DFT results

Ca2Co3RuGa3Ge in Pmm2 / DFT-r2SCAN / formation energy: -0.28 eV/atom
Sc21Mn3Ni4 in P-6m2 / the learned potential PET-OMATPES, at its own relaxed structure and not DFT's / volume in a learned potential, at its own relaxed structure: 21.25 Å³ per atom / formation energy in a learned potential, at its own relaxed structures: -0.100 eV per atom / energy above rivals in a learned potential, at its own relaxed structures: 74 meV per atom
Na4Li2Co2O5 in P42/mnm / r²SCAN+U / largest atomic moment: 2.28 μB / magnetisation: 0.00 T / lead of parallel spins over the best other order: -104 meV per magnetic atom
MgCdZnO3 in P3m1 / DFT-r2SCAN / volume: 10.7 Å³/atom
Pd2SnS12 in P-1 / r²SCAN+rVV10 / bulk modulus: 25 GPa
Y8MnFe3Sc3AlO24 in Cc / DFT-r2SCAN / density: 5.35 g/cm³ / energy above competing phases: 30 meV/atom / cohesive energy: 6.66 eV/atom
LiPN2 in Pca21 / DFT-r2SCAN / formation energy: -0.96 eV/atom
zircon ScVO4 / DFT-r2SCAN / formation energy: -3.14 eV/atom
Cr4Pd in I4/m / optB86b-vdW / volume: 12.6 Å³/atom
LaCr3 in I4/mmm / DFT-r2SCAN / volume: 20.3 Å³/atom
Zr2AuIn2 in Pbam / DFT-r2SCAN / formation energy: -0.49 eV/atom
Zn2C in Pn-3m / r²SCAN+rVV10 / formation energy: 0.57 eV/atom
Ti2Ge3SiF18 in P-1 / DFT-r2SCAN / calculated band gap: 4.03 eV
Mn2PN3 in Cmc21 / DFT-r2SCAN / largest atomic moment: 3.78 μB / magnetisation: 0.00 T
Ag3VS4 in P-43m / DFT-r2SCAN / density: 3.89 g/cm³ / energy above competing phases: 30 meV/atom
Ni3TiO5 in C2/m / r²SCAN+U / calculated least direct gap: 2.93 eV
Hf5Nb3 in Immm / DFT-r2SCAN / net magnetic moment: 0.00 μB/atom
Cr2Se2IBr in Pm, (010) surface / r²SCAN+rVV10 / surface energy: 0.76 J/m2
Cu3V2O8 in R-3m / r²SCAN+U / magnetisation with spins free to turn: 0.00 T / net moment per magnetic atom with spins free to turn: 0.00 μB
Cu2RuO5 in P21/c / DFT-r2SCAN / volume: 10.2 Å³/atom
Sr5GeAs2 in P-1 / DFT-r2SCAN / net magnetic moment: 0.00 μB/atom
LaTi3O6 in P63/mcm / r²SCAN+U / density: 4.80 g/cm³ / energy above competing phases: 181 meV/atom
VMnH4 in I41/amd / DFT-r2SCAN / calculated band gap: 0.00 eV
Ni3HfO5 in Cmcm / the learned potential PET-OMATPES, at its own relaxed structure and not DFT's / volume in a learned potential, at its own relaxed structure: 9.68 Å³ per atom / formation energy in a learned potential, at its own relaxed structures: -1.949 eV per atom / energy above rivals in a learned potential, at its own relaxed structures: 64 meV per atom
InZr2TiN5 in Cmcm / DFT-r2SCAN / net magnetic moment: 0.00 μB/atom
Mn2TeCl2 in P63/mmc / r²SCAN+rVV10 / calculated band gap: 1.36 eV
Ni3GeS5 in P21 / r²SCAN+rVV10 / volume: 16.9 Å³/atom
Mn3Ir5Al4 in P4mm / DFT-r2SCAN / net magnetic moment: 0.00 μB/atom
PrEuTiO4 in P21/c / r²SCAN+U (remark: 4f moments left out; the magnetic order is undecided) / largest atomic moment: 6.64 μB / magnetisation: 0.82 T / size of the spin polarisation at Fermi level: 75 % / lead of parallel spins over the best other order: -3 meV per magnetic atom
Ti7MnAl24 in P4mm / PBEsol+DMFT at 600 K with a fixed double counting, paramagnetic / paramagnet's gap by DMFT: 0.0 eV / instantaneous local moment by DMFT: 2.94 μB / lasting local moment by DMFT: 2.58 μB
Na7TaMo4Tc3O24 in P1 / r²SCAN+U (remark: the magnetic order is undecided) / largest atomic moment: 1.30 μB / magnetisation: 0.00 T / lead of parallel spins over the best other order: -148 meV per magnetic atom
In2Sn2O5 in P2/c / r²SCAN+rVV10 / density: 6.44 g/cm³ / energy above competing phases: 87 meV/atom / cohesive energy: 4.57 eV/atom